r²SCAN run on AgScSe2 in P212121 finished: rms displacement at 298 K (Se, a) = 0.097 Å, rms displacement at 298 K (Se, b) = 0.106 Å, rms displacement at 298 K (Se, c) = 0.103 Å
r²SCAN run on Ca1 N1 in C2/m finished: rms displacement at 298 K (Ca, a) = 0.086 Å, rms displacement at 298 K (Ca, b) = 0.083 Å, rms displacement at 298 K (Ca, c) = 0.082 Å, rms displacement at 298 K (N, a) = 0.097 Å, rms displacement at 298 K (N, b) = 0.099 Å, rms displacement at 298 K (N, c) = 0.095 Å
r2SCAN+U run on BaNiNpO6 in C2 finished: rms displacement at 298 K (Ba, a) = 0.107 Å, rms displacement at 298 K (Ba, b) = 0.113 Å, rms displacement at 298 K (Ba, c) = 0.082 Å, rms displacement at 298 K (Ni, a) = 0.084 Å, rms displacement at 298 K (Ni, b) = 0.075 Å, rms displacement at 298 K (Ni, c) = 0.100 Å
r²SCAN run on Cu2 Mg1 S1 Se3 Si1 in Cm finished: rms displacement at 298 K (Si, a) = 0.090 Å, rms displacement at 298 K (Si, b) = 0.090 Å, rms displacement at 298 K (Si, c) = 0.088 Å, rms displacement at 298 K (Se, a) = 0.101 Å, rms displacement at 298 K (Se, b) = 0.098 Å, rms displacement at 298 K (Se, c) = 0.102 Å
r²SCAN run on Mo1 S8 V4 in P63/mmc finished: rms displacement at 298 K (V, c) = 0.066 Å, rms displacement at 298 K (V, perpendicular to c) = 0.063 Å, rms displacement at 298 K (Mo, c) = 0.060 Å, rms displacement at 298 K (Mo, perpendicular to c) = 0.068 Å, rms displacement at 298 K (S, c) = 0.071 Å, rms displacement at 298 K (S, perpendicular to c) = 0.071 Å
r²SCAN run on Cu1 O12 P2 Rb2 V2 in P21/c finished: rms displacement at 298 K (V, a) = 0.097 Å, rms displacement at 298 K (V, b) = 0.090 Å, rms displacement at 298 K (V, c) = 0.091 Å, rms displacement at 298 K (P, a) = 0.088 Å, rms displacement at 298 K (P, b) = 0.079 Å, rms displacement at 298 K (P, c) = 0.085 Å
r²SCAN run on Al2 Ba1 S6 Si1 in P1 finished: rms displacement at 298 K (Ba, a) = 0.141 Å, rms displacement at 298 K (Ba, b) = 0.148 Å, rms displacement at 298 K (Ba, c) = 0.141 Å, rms displacement at 298 K (Al, a) = 0.102 Å, rms displacement at 298 K (Al, b) = 0.096 Å, rms displacement at 298 K (Al, c) = 0.096 Å
r²SCAN run on O6 Pt1 Sr1 W1 in P312 finished: rms displacement at 298 K (Sr, c) = 0.079 Å, rms displacement at 298 K (Sr, perpendicular to c) = 0.098 Å, rms displacement at 298 K (Pt, c) = 0.078 Å, rms displacement at 298 K (Pt, perpendicular to c) = 0.063 Å, rms displacement at 298 K (W, c) = 0.084 Å, rms displacement at 298 K (W, perpendicular to c) = 0.067 Å
r2SCAN+rVV10 run on ordered CuAlTe1.5Se0.5 in C2 finished: rms displacement at 298 K (Te, a) = 0.100 Å, rms displacement at 298 K (Te, b) = 0.099 Å, rms displacement at 298 K (Te, c) = 0.098 Å, rms displacement at 298 K (Se, a) = 0.095 Å, rms displacement at 298 K (Se, b) = 0.098 Å, rms displacement at 298 K (Se, c) = 0.100 Å
r2SCAN+U run on Mn3 O8 V1 in Cmc21 finished: rms displacement at 298 K (O, a) = 0.066 Å, rms displacement at 298 K (O, b) = 0.066 Å, rms displacement at 298 K (O, c) = 0.071 Å
r²SCAN run on Cd1 Cu2 Ge1 S3 Se1 in Cm finished: rms displacement at 298 K (S, a) = 0.099 Å, rms displacement at 298 K (S, b) = 0.099 Å, rms displacement at 298 K (S, c) = 0.096 Å
r2SCAN+rVV10 run on Se1 Te2 in P63mc finished: rms displacement at 298 K (Te, c) = 0.168 Å, rms displacement at 298 K (Te, perpendicular to c) = 0.113 Å, rms displacement at 298 K (Se, c) = 0.149 Å, rms displacement at 298 K (Se, perpendicular to c) = 0.120 Å
r2SCAN+rVV10 run on Mg1 P1 S2 Se1 in C2/m finished: rms displacement at 298 K (Mg, a) = 0.102 Å, rms displacement at 298 K (Mg, b) = 0.101 Å, rms displacement at 298 K (Mg, c) = 0.142 Å, rms displacement at 298 K (P, a) = 0.085 Å, rms displacement at 298 K (P, b) = 0.084 Å, rms displacement at 298 K (P, c) = 0.106 Å
r2SCAN+U run on CaBi2MnO6 in R3 finished: rms displacement at 298 K (Ca, c) = 0.081 Å, rms displacement at 298 K (Ca, perpendicular to c) = 0.083 Å, rms displacement at 298 K (Bi, c) = 0.082 Å, rms displacement at 298 K (Bi, perpendicular to c) = 0.093 Å, rms displacement at 298 K (Mn, c) = 0.073 Å, rms displacement at 298 K (Mn, perpendicular to c) = 0.068 Å
r²SCAN run on F9 Ga2 In1 in P321 finished: rms displacement at 298 K (In, c) = 0.071 Å, rms displacement at 298 K (In, perpendicular to c) = 0.085 Å, rms displacement at 298 K (Ga, c) = 0.070 Å, rms displacement at 298 K (Ga, perpendicular to c) = 0.081 Å, rms displacement at 298 K (F, c) = 0.110 Å, rms displacement at 298 K (F, perpendicular to c) = 0.112 Å
r²SCAN run on Ag1 Bi2 O6 Rh1 in R3 finished: rms displacement at 298 K (Ag, c) = 0.170 Å, rms displacement at 298 K (Ag, perpendicular to c) = 0.108 Å, rms displacement at 298 K (Bi, c) = 0.088 Å, rms displacement at 298 K (Bi, perpendicular to c) = 0.077 Å, rms displacement at 298 K (Rh, c) = 0.081 Å, rms displacement at 298 K (Rh, perpendicular to c) = 0.069 Å